DFT results

crystal; system; theory; remark; result
the gas-phase dissociative electron attachment e⁻ + Pt(PF3)4 → Pt(PF3)3⁻ + PF3; -; r2SCAN-D4//ωB97X-D3(BJ); not checked against measurements; thermodynamic threshold energy at 0 K -0.44 eV
isolated system of one neutral manganese atom and one neutral krypton atom; lowest electronic state found, relative to the separated-atom limit; scalar-relativistic MP2; not checked against measurements; "potential energy of interaction with the atoms 0.8 Å apart 305.0 eV; potential energy of interaction with the atoms 0.9 Å apart 186.2 eV; potential energy of interaction with the atoms 1 Å apart 118.3 eV; potential energy of interaction with the atoms 1.1 Å apart 77.03 eV; potential energy of interaction with the atoms 1.2 Å apart 50.70 eV; potential energy of interaction with the atoms 1.3 Å apart 33.98 eV"
aqueous reaction HOOCCOOH + In(OH)2(OGa(OH)2(H2O))(H2O) → Ga(OH)2(OC(O)(C(O)(OH)))(H2O) + In(OH)3(H2O); undissociated solutes at 1 mol L⁻¹ in pure water, no explicit solvent molecules; ωB97M-V/SMD//B3LYP-D4; checked against only a few measurements; "Gibbs free energy of reaction at 25 °C 9.4 kJ/mol; ΔE_elec of reaction 26.6 kJ/mol"
gas-phase dissociative ionization e⁻ + AlH(OSiMe3) → AlH⁺ + OSiMe3 + 2 e⁻; -; r2SCAN-D4//ωB97X-D3(BJ); not checked against measurements; thermodynamic threshold energy at 0 K 12.44 eV
gas-phase reaction [Sn(NEtMe)2]2 → 2 Sn(NEtMe)2; -; a collision-limit estimate on ωB97M(2)//PBE0-D3(BJ); not checked against measurements; "maximum possible log10 k∞ at 200 °C, k∞ in s⁻¹ 5.7; maximum possible log10 k∞ at 300 °C, k∞ in s⁻¹ 8.2; maximum possible log10 k∞ at 400 °C, k∞ in s⁻¹ 9.9"
In-Ga-O in the amorphous phase (In:Ga at. ratio 1:1); "H atom (neighbours Ga at 1.68 Å (which has 4 O); nearest O at 2.47 and 2.66 Å) at an O vacancy holding two H (charge 0; as two H on metals; the missing O was bonded to 1 In and 2 Ga; nearest metals Ga at 1.8 Å, In at 2.1 Å, Ga at 2.9 Å, Ga at 3.0 Å and Ga at 3.3 Å)"; LAK on r2SCAN geometries; "such values missed their lab check, which had only other elements; a learned potential made the glass; includes a lasting rearrangement of the glass"; "²H quadrupolar coupling constant (C_Q) 0.049 MHz; electric-field-gradient (EFG) asymmetry η 0.21"
bare W(110); "reaction WCl5 → WCl4* + Cl* at a full inhibitor layer of butanethiol (bound by BuSH → C4H9* + S* + ½ H2; 2.7 per nm²), 1.48 nm² cell"; rev-vdW-DF2//r2SCAN+rVV10; "not checked against measurements; the inhibitors move aside, over an unknown barrier"; ΔEr for forming the adsorbed products from the non-interacting reactants -2.42 eV
sapphire (Al2O3); Ga on the Al site (Ga_Al), μ_tot(q = +1) = 1 μB, μ_tot(q = 0) = 0 μB; HSE06; such values missed their lab check; "effective harmonic phonon energy of the q = +1 potential energy curve in the +1/0 configuration coordinate diagram 44 meV; reorganization energy in charge state 0, from the optimized geometry of charge state +1 1.60 eV; dimensionless Huang–Rhys coupling constant S for the defect relaxing in charge state 0 from its charge +1 geometry 25; effective harmonic phonon energy of the q = 0 potential energy curve in the +1/0 configuration coordinate diagram 56 meV; emission FWHM at 0 K for electron capture in charge state +1 0.80 eV"
amorphous SiO2 surface with an OH density of 4.1 nm⁻²; "Mo(CO)6 adsorbed on a full inhibitor layer of 2,2,6,6-tetramethyl-3,5-heptanedione (enol) (bound by Hthd + OH* → C11H19O2* + H2O; 1.4 per nm²), less one molecule per cell,, in-plane cell area 1.45 nm²"; r2SCAN+rVV10; "one patch of a glass that a learned potential made; the slab has a lower form"; "nearest-neighbor distance from the molecule's O to surface H 1.95 Å; Mo height of the precursor above the pristine layer's top heavy atom -1.5 Å; q_Bader of the adsorbed molecule -0.02 e"
otherwise H-covered Si(001)-2×1, strained by −3.0% in its plane; reaction Cl* + H* → HCl(g) (recombinative desorption) at neighbouring atoms of two dimers in one row (Si-Cl and Si-H), 2.22 nm² cell; r2SCAN+rVV10; the saddle may be that of another motion; change in activation barrier due to zero-point energy -0.05 eV
unmodified ruthenium (0001); ordered monolayer of the carboxylic acid C12H24O2 (R-COOH → RCOO* + ½ H2, R = undecyl); BEEF-vdW on rev-vdW-DF2 geometries; this kind of calculation missed its lab check; grafting density giving the lowest per-molecule energy (of 3.97, 4.54 and 5.29) 5.29 molecules/nm²
α-CV2; r2SCAN cell and atomic positions, with b > c > a; r2SCAN + Boltzmann transport with a constant mean free path; this method missed its lab check; "apparent carrier conc. n_Hall at 295 K (from magnitude of avg. RH) 1.22 ×10²² cm⁻³; carrier Hall mobility normalised to a mean free path of 1 nm at 295 K 2.61 cm2/V·s"
interstitial F atom beneath the Al(111) surface; 2.0 F atoms/nm², lowest-energy site 2.15–4.3 Å below the surface; rev-vdW-DF2; -; "lowest of three vibrational eigenfrequencies with only the F atom free to move 176 cm-1; vibrational wavenumber of F in the frozen host (intermediate mode of three) 183 cm-1; ν_max(F) (highest of 3 modes, fixed host) 189 cm-1"
Ni(CH3CH(CH3)NCHCHNC(CH3)CH3) moiety bound to the (111) face of elemental nickel; -; optB88-vdW//rev-vdW-DF2; the same calculation in rev-vdW-DF2 missed its lab check; reaction energy to form it from solid nickel and gaseous CH4, NH3 and H2 6.73 eV
amorphous MoO3, OH coverage 4.1 nm⁻² (native MoOx model); reaction O-H* + Hf(MeCp)2Me(OMe) → O-Hf(MeCp)2(OMe)* + CH4 (Hf(MeCp)2Me(OMe) = methoxo(methyl)bis(methylcyclopentadienyl)hafnium), in-plane cell area 1.46 nm²; HSE06-D3(BJ)//r2SCAN+rVV10; "not checked against measurements; one patch of a glass that a learned potential made"; "ΔEr for non-interacting reactants going to non-interacting products -2.60 eV; overall energy change from isolated reactants to isolated products (with annealing of the surface) -2.82 eV"
organosilicate glass (SiCOH) with one methyl group to each Si (modelled as Si22C22O33H66); one triplet O2 molecule, at one cell's lowest site, centred 2.17 Å from the nearest atom of the undisturbed glass, closest contact O to H 2.57 Å, at rest; r2SCAN+rVV10; "the glass is a bond-switching model; the search can miss sites where the gas takes an electron or reacts"; "net AIM charge on the molecule -0.02 e; spin population on the molecule normalised to that of the free molecule 0.99; molecular bond length 1.225 Å; displacement of the most displaced atom of the amorphous host 0.61 Å; glass strain energy 0.04 eV"
organosilicate glass (SiCOH) with two methyl groups to three Si (modelled as Si27C18O45H54); reaction Si-O + H2 → Si-H + H-O of one molecule with one Si-O bond, mean over 3 typical bonds; r2SCAN on r2SCAN+rVV10 geometries; "barely checked against measurements; the glass is a bond-switching model; probably about 0.2 eV too low, to judge by coupled cluster on molecules"; "energy of the transition state with respect to the separated reactants (free molecule and glass) 2.81 eV; barrier height from the molecule's lowest-energy configuration adjacent to the bond 2.81 eV"
amorphous mixed oxide of indium, gallium and zinc in the atomic proportions 10:1:1; "In atom (bonded to 5 O; 2.87 Å from the defect) at an O vacancy holding two H (charge 0; as two H on metals; the missing O was bonded to 3 In and 1 Zn; nearest metals In at 2.1 Å, In at 2.2 Å, Zn at 2.3 Å, In at 3.1 Å and In at 3.2 Å)"; LAK on r2SCAN geometries; "such values missed their lab check, which had only other elements; a learned potential made the glass"; C_Q (e²qQ/h) of ¹¹⁵In 262 MHz
monolayer NbOBr2 in the NbOI2 structure; biaxially strained by +2%, initialized in a polar state and then relaxed; PBEsol; not checked against measurements; calculated energy gap 0.89 eV
amorphous Si3N4, surface groups: 4.3 NH2/nm² + 4.3 NH/nm²; "reaction N-H* + Ti(NMe2)4 → N-Ti(NMe2)3* + HNMe2 (Ti(NMe2)4 = tetrakis(dimethylamido)titanium) at a full inhibitor layer of acetic acid (bound by AcOH + NH2* → C2H3O2* + NH3; 4.3 per nm²), less one molecule per cell,, supercell area 1.16 nm², p_gas = 10 Pa"; transition-state theory on ωB97M-V//r2SCAN+rVV10; "not checked against measurements; from a constrained structure, not a true saddle; its edge-sharing tetrahedra may be unusually reactive; one patch of a glass that a learned potential made; the slab has a lower form; with estimated vibrations"; "log10 of the net rate per site in s⁻¹ at 150 °C, ignoring competing reactions -4.3; log10 of the net rate per site in s⁻¹ at 250 °C, ignoring competing reactions -4.3; log10 of the net rate per site in s⁻¹ at 350 °C, ignoring competing reactions -4.2"
Ta(NMe2)5 adsorbed on bare AlN(10-10); coverage 0.59 per nm², reacted: split into TaC8H24N4 (on Al and N) and C2H6N (on Al), 1 Ta-N bond opened; HSE06-D3//r2SCAN+rVV10; "not checked against measurements; other products may be lower"; adsorption energy of the reacted state relative to the gas-phase molecule (negative if exothermic) -5.72 eV
TiN(111), with a full layer of O in the places of the next N, and H on one O in three; "reaction O-H* + Hf(NMe2)4 → O-Hf(NMe2)3* + HNMe2 (Hf(NMe2)4 = tetrakis(dimethylamido)hafnium) at a full inhibitor layer of trimethoxy(propyl)silane (bound by Si(nPr)(OMe)3 + H* → SiC5H13O2* + CH4O; 1.8 per nm²), less one molecule per cell,, 1.62 nm² cell"; r2SCAN+rVV10; not checked against measurements; ΔEr for forming the adsorbed products from the non-interacting reactants -2.17 eV
isolated Ne atom on free-standing pristine single-layer 1H-TaS2; -; rev-vdW-DF2; -; ΔE_ZPE from the free gas to the transition state for permeation 0.055 eV
amorphous mixed oxide of indium, gallium and zinc in the atomic proportions 4:1:1; "In atom (bonded to 5 O; 3.99 Å from the defect) at an O vacancy holding one H (charge -1; as H on metal; the missing O was bonded to 2 In, 1 Ga and 1 Zn; nearest metals Zn at 1.8 Å, In at 1.8 Å, Zn at 2.5 Å, In at 2.7 Å and In at 3.5 Å)"; r2SCAN; "such values missed their lab check, which had only other elements; a learned potential made the glass; it may ionize in a larger cell; metals trap two of the electrons, and in HSE06 such forms are almost never as stable as charge +1"; "C_Q (e²qQ/h) of ¹¹⁵In -258 MHz; electric-field-gradient (EFG) asymmetry η 0.86"
gaseous ReS2; name: rhenium disulfide; binary-encounter-Bethe (BEB) theory on Hartree-Fock orbitals with an ωB97M-V threshold; "not checked against measurements; Hartree-Fock's electronic state may differ from DFT's"; "total electron-impact ionization cross section Q_ion(70 eV) 11.7 Å²; total electron-impact ionization cross section Q_ion(100 eV) 11.0 Å²; total electron-impact ionization cross section Q_ion(200 eV) 8.42 Å²; total electron-impact ionization cross section Q_ion(500 eV) 4.82 Å²; total electron-impact ionization cross section Q_ion(1000 eV) 2.89 Å²"
SiCl3CH3(ads) → CH3(ads) + SiCl3(ads) on C49-TiSi2(021) (Si termination, a < c < b); -; r2SCAN+rVV10//rev-vdW-DF2; the same calculation in rev-vdW-DF2 missed its lab check; "activation energy from the adsorbed reactant 1.87 eV; transition-state energy relative to the gas-phase reactant 1.48 eV"
glassy InGaZnO4; "In atom (bonded to 6 O; 2.85 Å from the defect) at interstitial H (charge -1; as a hydroxyl; nearest metals Ga at 2.6 Å, Zn at 2.6 Å, Zn at 2.8 Å, In at 2.9 Å and In at 3.1 Å)"; r2SCAN; "not checked against measurements; a learned potential made the glass; metals trap two of the electrons, and in HSE06 such forms are almost never as stable as charge +1; without the cell's charged background, about 0.2 eV higher per unit of positive charge; with the core hole its sign may differ"; "initial-state ΔBE(In 1s) vs. the In mean in the defect-free film -0.44 eV; initial-state ΔBE(In 1s) vs. the same atom without the defect 0.03 eV"
gas-phase DEA reaction HfOCl + e⁻ → HfCl + O⁻; -; ωB97M-V//ωB97X-D3(BJ); not checked against measurements; thermodynamic threshold energy at 0 K 5.83 eV
bond scission of adsorbed SiHF3 that gives SiF3* and H* on rhodium (211); -; harmonic transition-state theory on RPBE//rev-vdW-DF2; "the path may rise further; it probably has a faster way to split; only an estimate, as no saddle converged; the reactant is unbound in this method, so this means little"; "log10 of the rate constant of the forward reaction in s⁻¹ at 200 °C 12.6; log10 of the rate constant of the forward reaction in s⁻¹ at 300 °C 12.5; log10 of the rate constant of the forward reaction in s⁻¹ at 400 °C 12.5"
amorphous In-Ga-Zn oxide (In:Ga:Zn = 1:3:2); Ga atom (bonded to 4 O at 1.80 to 1.87 Å) (the lower in coupling of 2 such), defect-free, quenched sample 7; r2SCAN; "such values missed their lab check; a learned potential made the glass"; "⁷¹Ga quadrupole coupling C_Q (eQV_zz/h) -11.9 MHz; electric-field-gradient (EFG) asymmetry η 0.79"
wurtzite Al0.67Sc0.33N with Hf on 2.08% of the cation sites and C on 2.08% of the anion sites; stress-free, one quasi-random Al31Sc16HfCN47 cell; r2SCAN; the same calculation in r2SCAN+rVV10 missed its lab check; "ε∞ perpendicular to c 5.09; electronic contribution-only relative permittivity ε∞,33, 3 ∥ c 5.36"
H_i near the interface of nitrided SiO2 with polar-face 4H-SiC; nitrided SiO2/4H-SiC(0001) interface 1 (Si face), 3.5 Å into the a-SiO2, bound to 1 C in the +1 charge state and 1 Si in the -1 state; HSE06; "one site in one model; one charge is only metastable; its depth differs with its charge; this method missed its lab check; includes rebonding"; total mass-weighted displacement, +1/0 4.9 amu^½ Å